Compound; System; Functional; Remark; log10 k_ads→TS (s⁻¹) at 25 °C, adsorbed state as reactant; log10 k_ads→TS (s⁻¹) at 250 °C, adsorbed state as reactant; log10 k_ads→TS (s⁻¹) at 600 °C, adsorbed state as reactant
amorphous SiO2 with 4.1 OH per nm²; etch step (*O)2Si(OH)2 + HF(g) + H2O(g) → (*O)SiF(OH)2 + *OH + H2O(g) (HF breaking the Si-O back bond, with H2O as the proton's relay), at a site where one Si atom starts bonded to O at 1.60, O at 1.63, O at 1.64, O at 1.64 Å, 1.45 nm² cell; transition-state theory on RPBE//r2SCAN+rVV10; "r2SCAN+rVV10 missed its lab check on barriers; one patch of a glass that a learned potential made; one site of one small amorphous model; the surface is metastable, as it has a lower form"; -14.1; -3.2; 2.6